PbMg<sub>2</sub>O<sub>4</sub> (lead magnesium oxide) (Imma) / HSEsol / calculated band gap 2.02 eV
Hf<sub>7</sub>Si (hafnium silicide) (Pca2<sub>1</sub>) / r2SCAN / formation energy -0.23 eV/atom